First-principles data

[r2SCAN meta-GGA] CuAuTi2(110) surface in P4mm, 6.8-Å-thick slab: theoretical VBM–CBM gap = 0.00 eV